Computed values

We ran DD-PBE0 on HSE06 geometries on technetium at an interstitial site in Si (elemental silicon) (charge -1, spin 1, about Td symmetry, nucleus: Si with 4 Si at 2.31 to 2.38 Å and 1 Tc at 2.46 Å, 2.46 Å from the atom with the most spin, mean of 4 alike) (remark: sensitive to the k-mesh) and found that its N↑ − N↓ in the atom's Voronoi cell is 0.139 electrons.